Calculated properties

- orthorhombic RePd5 (Cmmm, orthorhombic): MACE-MPA-0 (machine-learned potential) (remark: without LO-TO splitting) highest phonon wavenumber at q = 0 (without LO–TO splitting) 203 cm^-1
- PbLaAgSe3 (P21/m): PET-MAD-S 1.6 (machine-learned potential) (remark: without LO-TO splitting) highest phonon wavenumber at q = 0 (without LO–TO splitting) 163 cm^-1
- orthorhombic CoPt2Ni3GeSi5 (Pmm2, orthorhombic): MACE-MPA-0 (machine-learned potential) (remark: without LO-TO splitting) highest phonon wavenumber at q = 0 (without LO–TO splitting) 370 cm^-1
- hexagonal Ti4AlC2O (P-6m2, hexagonal): MACE-MPA-0 (machine-learned potential) (remark: without LO-TO splitting) highest phonon wavenumber at q = 0 (without LO–TO splitting) 540 cm^-1
- hexagonal Mn4CuGaC2 (P-6m2, hexagonal): MACE-MPA-0 (machine-learned potential) (remark: without LO-TO splitting) highest phonon wavenumber at q = 0 (without LO–TO splitting) 524 cm^-1
- rhombohedral InLaPd2 (R-3m, rhombohedral): PET-MAD-S 1.6 (machine-learned potential) (remark: without LO-TO splitting) highest phonon wavenumber at q = 0 (without LO–TO splitting) 170 cm^-1
- monoclinic Ru7Si2O12 (C2/c, monoclinic), at the lattice parameters of Fe7Si2O12: MACE-MPA-0 (machine-learned potential) (remark: without LO-TO splitting) highest phonon wavenumber at q = 0 (without LO–TO splitting) 701 cm^-1
- hexagonal SrMgGe4 (P6/mmm, hexagonal): PET-OMat-S (machine-learned potential) (remark: without LO-TO splitting) highest phonon wavenumber at q = 0 (without LO–TO splitting) 222 cm^-1
- Ba4CuAuSi6 (Fmm2): DFT-r2SCAN (remark: without LO-TO splitting) highest phonon wavenumber at q = 0 (without LO–TO splitting) 407 cm^-1
- rhombohedral Sc3VHf3N8 (R-3m, rhombohedral): MACE-MPA-0 (machine-learned potential) (remark: without LO-TO splitting) highest phonon wavenumber at q = 0 (without LO–TO splitting) 627 cm^-1
- rhombohedral Pd4HgO8 (R-3m, rhombohedral): SevenNet-l3i5 (machine-learned potential) (remark: without LO-TO splitting) highest phonon wavenumber at q = 0 (without LO–TO splitting) 568 cm^-1
- trigonal HgCd2S2Se (P3m1, trigonal): MACE-MPA-0 (machine-learned potential) (remark: without LO-TO splitting) highest phonon wavenumber at q = 0 (without LO–TO splitting) 261 cm^-1